Simulation summary

At the MS2 level, MnFe3 in P2/m, #10 (+3.38% shear strain between [001] and [010]) shows a N(E) within ~0.2 eV of EF of 0.685 states/eV per atom, an average vF of 4.080 10⁵ m/s, a spin polarization P close to the Fermi level of 26.97 % and a largest atomic spin magnetic moment of 2.159 μB. According to optB86b-vdW, WReS4 in P-6m2, #187 has a N(E) within ~0.2 eV of EF of 0.580 states/eV per atom. At the SCAN level, Li2NbOsO6 in R3, #146 shows a N(E) within ~0.2 eV of EF of 0.591 states/eV per atom. At the r2SCAN meta-GGA level, Ti2TaNbRu4 in P4/mmm, #123 (+1% uniaxial strain along [110]) (remark: doubtful) shows a N(E) within ~0.2 eV of EF of 0.762 states/eV per atom.